Simulation summary

1. B on Si's site with added H near the interface of pseudomorphic Si0.75Ge0.25 on Si(001), 0.7 angstroms inside the silicon from interface 1: DFT-HSE06 (remark: one site in one model; one charge is only metastable; the passivant doesn't stay bonded at the defect; this method missed its lab check) 0/-1 CTL relative to the Si$_{0.75}$Ge$_{0.25}$ VBM 1.67 eV, 0/-2 CTL relative to the Si$_{0.75}$Ge$_{0.25}$ VBM 1.06 eV
2. Ge vacancy near the SiO$_{2}$/strained Si$_{0.75}$Ge$_{0.25}$(001) interface (in-plane lattice parameter of Si), 6.1 Å from interface 2 on the Si$_{0.75}$Ge$_{0.25}$ side, at a site with 1 Ge and 3 Si nearest neighbours: DFT-r2SCAN (remark: one site in one model; a nearby site is lower; a lower state of another sort isn't counted; not converged with the cell's size; the same calculation in HSE06 missed its lab check) 0/-1 CTL relative to the Si$_{0.75}$Ge$_{0.25}$ VBM 0.23 eV